With mBEEF, we obtain for TiV₂Ru [#216] (at 3 gigapascals) a density of states within about 0.2 eV of the Fermi level of 1.127 states/eV per atom and a mean Fermi velocity of 3.874 10⁵ m/s. Calculations on VTaCSe₂ [#156] ((11-20) plane strained biaxially by +1.5%, remaining dimensions unchanged) with OFR2 yield a density of states within about 0.2 eV of the Fermi level of 0.244 states/eV per atom. With LDA, we obtain for MgRhCu₂ [#119] a density of states within about 0.2 eV of the Fermi level of 0.477 states/eV per atom and a mean Fermi velocity of 4.954 10⁵ m/s. With HSE06, we obtain for ZrV3C4 [Pmm2] (on the lattice of TiV3C4) a density of states within about 0.2 eV of the Fermi level of 0.309 states/eV per atom. Calculations on A15 V₃Ir [#223] (uniaxial [001] strain of +1.5%) with r²SCAN yield a density of states within about 0.2 eV of the Fermi level of 0.521 states/eV per atom, an energy relative to the unstrained cell of 3.926 meV/atom and a uniaxial stress, positive in tension of 6.141 GPa. With LDA, we obtain for Au₃Al [#71] a density of states within about 0.2 eV of the Fermi level of 0.223 states/eV per atom, a mean Fermi velocity of 9.689 10⁵ m/s, a Drude plasma energy (mean over directions) of 6.683 eV and a resistivity times mean free path, ρλ (mean over directions) of 12.47 10⁻¹⁶ Ω m². With PBEsol+SOC, we obtain for MgAu2Al [Fm-3m] a density of states within about 0.2 eV of the Fermi level of 0.268 states/eV per atom and a mean Fermi velocity of 12.62 10⁵ m/s. With PBEsol, we obtain for SrPdZn [P-6m2] a density of states within about 0.2 eV of the Fermi level of 0.424 states/eV per atom, a mean Fermi velocity of 6.674 10⁵ m/s, a shear modulus (Hill average) of 21.23 GPa, a Young's modulus (Hill average) of 56.48 GPa, an elastic constant C11 of 101.5 GPa and an elastic constant C12 of 64.99 GPa. Calculations on Sr2Ni2Ru2Si3Ge [C2] (+1.5% biaxial strain in the (001) plane, other dimensions held) with r²SCAN yield a density of states within about 0.2 eV of the Fermi level of 0.372 states/eV per atom, an energy relative to the unstrained cell of 4.983 meV/atom and a mean in-plane stress, positive in tension of 2.798 GPa. With r²SCAN, we obtain for PdIn₂ [#225] a density of states within about 0.2 eV of the Fermi level of 0.366 states/eV per atom, a mean Fermi velocity of 12.18 10⁵ m/s, a shear modulus (Hill average) of 27.03 GPa, a Young's modulus (Hill average) of 73.69 GPa, an elastic constant C11 of 123.0 GPa and an elastic constant C12 of 72.95 GPa. With HSE06+D3(BJ), we obtain for 2H-NbS₂ ((0001) plane strained biaxially by +2.4%, remaining dimensions unchanged) a density of states within about 0.2 eV of the Fermi level of 0.791 states/eV per atom, an energy relative to the unstrained cell of 17.48 meV/atom and a mean in-plane stress, positive in tension of 5.998 GPa. Calculations on Sc₃Zn₂Cd [#123] (at the lattice parameters of Sc₃Zn₂In) with HSEsol yield a density of states within about 0.2 eV of the Fermi level of 0.628 states/eV per atom.